First-principles data

r²SCAN ΔSCF gives the Zr-Ge pair (ZrLa–GeLa) in A-type La2O3 (charge -2, atom: O with 1 Zr at 2.03 Å and 2 La at 2.32 to 2.33 Å, 2.0 Å from the defect) (remark: such values missed their lab check) an O 1s core-level shift relative to the same site in the perfect crystal of -0.13 eV, an O 1s XPS chemical shift vs. the mean of all oxygen sites in the defect-free crystal of 0.00 eV, an O 1s initial-state CLS vs. the equivalent site in defect-free bulk of -0.15 eV and a final-state contribution to the O 1s core-level shift relative to the same site in the perfect crystal of 0.02 eV.